Simulation summary

Calculations on Mg2SnSiN4 (space group I-4) (+3% biaxial strain in the (001) plane) with PET-OMat-S+D3(BJ) (machine-learned potential) yield an energy relative to the unstrained structure of 7.898 meV per atom and a mean in-plane stress σ∥ (positive = tensile) of 3.526 GPa.
Calculations on Ga3AlAs4 (space group P-4m2) (+2% biaxial strain in the (001) plane) with PBE yield an energy relative to the unstrained structure of 6.018 meV per atom and a mean in-plane stress σ∥ (positive = tensile) of 1.986 GPa.
With PBE+D3, we obtain for hexagonal Ge3N8Si3 (space group P-6, No. 174) (biaxial ε∥ = +1%, (0001) plane) an energy relative to the unstrained structure of 3.199 meV per atom and a mean in-plane stress σ∥ (positive = tensile) of 4.400 GPa.
With PET-OMAD-S (machine-learned potential), we obtain for rhombohedral Ga4InN5 (space group R3m, No. 160) (shear strain of +1.5% between the [11-20] and [1-100] directions) an energy relative to the unstrained structure of 0.824 meV per atom and a shear component of the stress tensor of 1.439 GPa.
Calculations on ScHfFe4 (space group F-43m) (+3% biaxial strain in the (110) plane) with PET-OMat-S (machine-learned potential) yield an energy relative to the unstrained structure of 18.66 meV per atom and a mean in-plane stress σ∥ (positive = tensile) of 7.074 GPa.
Calculations on tetragonal Co2FeNi (space group P4/mmm, No. 123) (biaxial ε∥ = +0.5%, (100) plane) with EAM (force field) yield an energy relative to the unstrained structure of 0.127 meV per atom and a mean in-plane stress σ∥ (positive = tensile) of 0.523 GPa.
Calculations on trigonal HfS2Se2Zr (space group P-3m1, No. 164) (uniaxially strained by +3% along [1-100], zero transverse strain) with MACE-MPA-0+D3(BJ) (machine-learned potential) yield an energy relative to the unstrained structure of 7.824 meV per atom and a σ (uniaxial, tension positive) of 3.439 GPa.
With PBE, we obtain for Y2ZrO5 (space group C2/c) (+2.25% biaxial strain in the (001) plane) an energy relative to the unstrained structure of 11.11 meV per atom and a mean in-plane stress σ∥ (positive = tensile) of 5.370 GPa.
Calculations on B2 AuLu (space group Pm-3m, No. 221) (biaxial ε∥ = +3%, (001) plane) with r2SCAN (remark: doubtful) yield an energy relative to the unstrained structure of 12.46 meV per atom.
Calculations on NiAs-type CrSe (space group P63/mmc) (+3.6% shear strain between [1-100] and [0001]) with CHGNet 0.3.0 (machine-learned potential) (remark: not the ground state) yield an energy relative to the unstrained structure of 2.097 meV per atom and a shear component of the stress tensor of 0.872 GPa.
Calculations on CuAu-ordered Ga2AsSb (space group P-4m2) (+2.4% biaxial strain in the (001) plane, other dimensions held) with LDA yield an energy relative to the unstrained structure of 12.02 meV per atom and a mean in-plane stress σ∥ (positive = tensile) of 3.053 GPa.
With PET-OMat-S (machine-learned potential), we obtain for monoclinic GeN4Si2 (space group P2_1/m, No. 11) (uniaxially strained by +2% along [100], zero transverse strain) an energy relative to the unstrained structure of 4.594 meV per atom and a σ (uniaxial, tension positive) of 6.546 GPa.
Calculations on orthorhombic Ge2O8SiZr (space group Cmmm, No. 65) (biaxial ε∥ = -1.6%, (001) plane) with rigid-ion Morse (force field) yield an energy relative to the unstrained structure of 8.738 meV per atom and a mean in-plane stress σ∥ (positive = tensile) of -9.039 GPa.
With PBEsol, we obtain for monoclinic HfO8Zr3 (space group C2/m, No. 12) (under uniaxial strain of -4.5% in the [010] direction) an energy relative to the unstrained structure of 31.94 meV per atom and a σ (uniaxial, tension positive) of -18.02 GPa.
Calculations on monoclinic Al4CdO7 (space group C2/c, No. 15) (under uniaxial strain of +2.4% in the [100] direction) with rSCAN yield an energy relative to the unstrained structure of 2.649 meV per atom and a σ (uniaxial, tension positive) of 3.134 GPa.
Calculations on rhombohedral AlAs2B (space group R3m, No. 160) (under uniaxial strain of +2.4% in the [1-100] direction) with PBE yield an energy relative to the unstrained structure of 4.500 meV per atom and a σ (uniaxial, tension positive) of 3.174 GPa.
Calculations on trigonal AlAs2Ga2Sb (space group P3m1, No. 156) (biaxial ε∥ = +3%, (10-10) plane) with PBEsol yield an energy relative to the unstrained structure of 16.19 meV per atom and a mean in-plane stress σ∥ (positive = tensile) of 3.475 GPa.
With PBEsol, we obtain for NaCl-type silver chloride (shear strain of +3% between the [001] and [110] directions) an energy relative to the unstrained structure of 0.259 meV per atom and a shear component of the stress tensor of 0.141 GPa.
With PET-OMat-S (machine-learned potential), we obtain for β-GaHO2 (+2% (001) biaxial strain, out-of-plane dimension fixed) an energy relative to the unstrained structure of 6.593 meV per atom and a mean in-plane stress σ∥ (positive = tensile) of 6.052 GPa.
With PBEsol+D3, we obtain for hexagonal cadmium sulfide (space group P6_3/mmc, No. 194) (biaxial ε∥ = +3%, (11-20) plane) an energy relative to the unstrained structure of 13.59 meV per atom and a mean in-plane stress σ∥ (positive = tensile) of 3.658 GPa.
With AM05, we obtain for tetragonal Cu2GaInSe4 (space group I-42m, No. 121) (under uniaxial strain of +1.5% in the [001] direction) an energy relative to the unstrained structure of 0.631 meV per atom and a σ (uniaxial, tension positive) of 0.592 GPa.
Calculations on orthorhombic CaCdPtSn (space group Amm2, No. 38) (biaxial ε∥ = -3%, (010) plane) with MACE-MPA-0 (machine-learned potential) yield an energy relative to the unstrained structure of 11.27 meV per atom and a mean in-plane stress σ∥ (positive = tensile) of -2.839 GPa.
Calculations on monoclinic Mo3ReS5Se3 (space group Pm, No. 6) (under uniaxial strain of +2% in the [010] direction) with PBE+D3(BJ) yield an energy relative to the unstrained structure of 2.706 meV per atom and a σ (uniaxial, tension positive) of 2.349 GPa.
Calculations on L12 AgCu3 (biaxial ε∥ = -2%, (001) plane) with PET-OMat-S (machine-learned potential) yield an energy relative to the unstrained structure of 3.866 meV per atom and a mean in-plane stress σ∥ (positive = tensile) of -2.511 GPa.